Simulation summary

## Dy2O3 [No. 167]
r2SCAN results
ρ: 8.54 g cm⁻³
expt.: Dy2O3 (cubic, Ia-3): density = 8120 kg/m³

## Fe2Ba2LiN3 [No. 15]
r2SCAN results
largest atom-resolved magnetic moment: 2.48 μB
magnetic polarization J: 0.00 T
energy change from FM to the most stable non-FM ordering: -432 meV per magnetic atom

## Sc3Li3C2Cl4 [No. 164]
r2SCAN results
rigidity modulus: 47.4 GPa
E: 116 GPa

## Sn3ZnCa5 [No. 193]
r2SCAN results
cell volume per atom: 28.9 Å³/atom

## AlO2H [No. 31]
HSE06 results
calculated smallest valence-to-conduction band separation at the same k-point: 7.86 eV

## MgS2O7 [P21]
PBE results
calculated smallest valence-to-conduction band separation at the same k-point: 5.49 eV

## SnPb2F6 [No. 44]
DD-r2SCANH with spin-orbit coupling results
calculated E_gap: 5.68 eV

## Na4LiB3O6 [Im-3m]
PBE results
formation energy: -1.73 eV atom⁻¹